First-principles data

[r2SCAN+rVV10 shifted to the HSE06 gap] Ba2ScGaTe5 (space group Cmc21): refractive index na at 589 nm = 3.37, refractive index at 589 nm for light polarized along b = 3.10, index of refraction for c-polarized light (589 nm) = 3.08
[r2SCAN shifted to the HSE06 gap] Cs3LaNb2O8 (space group P-3m1): RI at 589 nm (polarization ⊥ c) = 1.82, index of refraction for c-polarized light (589 nm) = 1.85
[r2SCAN shifted to the HSE06 gap] LN-type ZnSnO3: RI at 589 nm (polarization ⊥ c) = 2.03, index of refraction for c-polarized light (589 nm) = 2.00
[r2SCAN+rVV10 shifted to the HSE06 gap] orthorhombic Ba2BiMnS5 (space group Cmc2_1, No. 36): refractive index na at 589 nm = 2.62, refractive index at 589 nm for light polarized along b = 2.46, index of refraction for c-polarized light (589 nm) = 2.61
[r2SCAN+rVV10 shifted to the HSE06 gap] monoclinic MnH2S2 (space group C2/m, No. 12): refractive index at 589 nm for light polarized along b = 2.78, refractive index along c* at a wavelength of 589 nm = 2.67, refractive index na at 589 nm = 3.74
[r2SCAN+rVV10 shifted to the HSE06 gap] KCaCuCl4 (space group P21/m): refractive index at 589 nm for light polarized along b = 1.73, n (λ = 589 nm, E at 31° to c) = 1.75, refractive index at 589 nm in a direction 12° from the a axis = 1.78
[r2SCAN+rVV10 shifted to the HSE06 gap] triclinic C13H14BClN4O4 (space group P-1, No. 2): refractive index at 589 nm in a direction 28° from the a axis = 1.49, n (λ = 589 nm, E at 14° to c) = 1.86, refractive index n for 589 nm light polarised nearly perpendicular to (010) = 1.96
[r2SCAN shifted to the HSE06 gap] Mg6CrN5 (space group P63/mcm): RI at 589 nm (polarization ⊥ c) = 2.43, index of refraction for c-polarized light (589 nm) = 2.47